Calculated properties

| Formula | Space group | Method | Result |
|---|---|---|---|
| orthorhombic As1 Au1 Mg1 | Pnma, no. 62 | r2SCAN+rVV10 | net spin moment 0.0 μB per atom |
| hexagonal Li2 Te3 Ti2 | P63/mmc, no. 194 | DFT (r2SCAN) | crystal density 4.97 g/cm³; E_compound − E_competing phases 110 meV atom⁻¹; atomization energy per atom 3.63 eV atom⁻¹ |
| orthorhombic iridium sesquioxide | Pmn21, no. 31 | DFT (r2SCAN) | net spin moment 0.0 μB per atom |
| orthorhombic Au1 Ru3 Sc1 | Pmma, no. 51 | DFT (r2SCAN) | ΔEf -0.3 eV atom⁻¹ |